DFT results

## Cd2Sn2HgTe5 (P-1), P-1-ordered, unlike-pair fraction 56%
PET-OMAD-S (machine-learned potential) results
VRH shear modulus G: 19.13 GPa
Hill-averaged Young's modulus: 50.94 GPa
ω_max(Γ) of the simulation cell: 129.4 cm-1
ΔE relative to the C2/m configuration: 0.250 meV per atom
polycrystalline Poisson's ratio ν (Hill average): 0.331
speed of sound (longitudinal, polycrystalline): 3.154 km/s

## Mg2Cd3S4Se (I-4m2)
PBEsol results
harmonic average of the effective mass of holes over crystal directions: 0.445 m₀
VRH shear modulus G: 17.08 GPa
Hill-averaged Young's modulus: 46.65 GPa
C11: 87.28 GPa
C12: 35.73 GPa

## Mn2Pt3Ni3 (Cm)
PET-OMat-S (machine-learned potential) results
remark: not the ground state; without LO-TO splitting
highest optical phonon frequency at Γ: 304 cm-1

## V2Co4PtGeSi4 (I4mm), pressure: 10 GPa
PBEsol+DMFT results
maximum long-time d-shell magnetic moment in the paramagnetic phase: 0.356 μB
maximum short-time (τ = 0) d-shell moment: 1.853 μB
quasi-particle mass in units of the bare band mass: 1.384

## C16H4Cl4N4 (P-1)
GW (G₀W₀@HSE06) results
calculated bandgap energy: 3.4 eV

## Cd4Hf3SnO12 (P-1), +3% uniaxial strain parallel to [001]
TPSS results
lowest photon energy hν with α ≥ 10 μm⁻¹: 3.660 eV
spectral reflectance at 589 nm: 16.07 %
589 nm refractive index: 2.338
k at 589 nm: 0.001
193 nm refractive index: 2.384
k at 193 nm: 1.353

## Si4GeSn3 (P3m1), +0.8% biaxial strain in the (0001) plane
PET-MAD-S 1.6 (machine-learned potential) results
energy difference ΔE with respect to the unstrained lattice: 1.375 meV per atom
mean in-plane stress σ∥ (positive = tensile): 1.044 GPa

## MnBr3 (R-3), ferromagnetic (0001) sheets with alternating magnetization
rev-vdW-DF2 results
largest atomic spin magnetic moment: 3.702 μB
ΔE vs. FM start: 25.03 meV per Mn atom

## Ti2SSe3 (Cm)
r²SCAN+rVV10 results
remark: doubtful: it includes the strain energy of another functional's geometry
ΔE relative to the Pmm2 configuration: -4.484 meV per atom

## Fe2PtAu3Ir2 (Pmmm)
v2-sregTM results
calculated bandgap energy: 0.0 eV

## FeRuCo16 (C2/m)
HSE06 results
calculated bandgap energy: 0.0 eV

## Ni2AgAl3 (P3m1)
PBEsol results
density of states within about 0.2 eV of the Fermi energy: 0.435 states/eV per atom
VRH shear modulus G: 47.59 GPa
Hill-averaged Young's modulus: 127.1 GPa
C11: 186.2 GPa
C12: 109.8 GPa
C13: 75.56 GPa

## ZrNbVN3 (Imm2), biaxially strained by -2.4% in the (001) plane
PBEsol results
density of states within about 0.2 eV of the Fermi energy: 0.492 states/eV per atom
largest atomic spin magnetic moment: 0.028 μB
energy difference ΔE with respect to the unstrained lattice: 18.45 meV per atom
mean in-plane stress σ∥ (positive = tensile): -12.76 GPa

## Hf2W2SSe7 (P3m1)
rev-vdW-DF2 results
cell volume per atom: 22 Å^3/atom

## HfZr3Si2C6 (P3m1)
PET-MAD-S 1.6 (machine-learned potential) results
C44: 50.69 GPa
polycrystalline Poisson's ratio ν (Hill average): 0.317
speed of sound (longitudinal, polycrystalline): 6.618 km/s
transverse wave speed cT in a polycrystalline solid: 3.424 km/s
Debye temperature from elastic constants: 469.5 K

## CsRbMgI4 (Cmmm)
r2SCAN results
cell volume per atom: 45 Å^3/atom